DFT results

r2SCAN run on orthorhombic Y3Cu4Ge4 in Immm, no. 71 finished: unit cell dimension a = 4.187 Å, b lattice parameter = 6.624 Å, c = 13.88 Å, mass density = 7.002 g cm⁻³, mean NN distance = 2.616 Å
r2SCAN run on orthorhombic Ca2Ni6Cu3Ag in Imm2, no. 44 finished: unit cell dimension a = 4.956 Å, b lattice parameter = 8.091 Å, c = 8.589 Å, mass density = 7.047 g cm⁻³, mean NN distance = 2.500 Å, minimum first-shell distance around Ca = 2.824 Å